{"formula": "(101) surface of α-cristobalite SiO2 with a single-silanol density of 4.9 nm⁻²", "case": "surface O atom (bonded to H and Si, and to Hf of the adsorbate; level with the adsorbate-free surface's top heavy atom) beside the adsorbed product of the step O-HfCl3* + N2H4 → O-HfCl2(NHNH2)* + HCl (earlier: HfCl4 binds at O-H and loses Cl as HCl), θ = 0.61 nm⁻²", "xc": "r2SCAN+rVV10", "remark": "the product may have lower forms", "oxygen–hydrogen bond length [Å]": 0.97, "oxygen–silicon bond length [Å]": 1.67, "O–Hf bond length to the adsorbate [Å]": 2.39}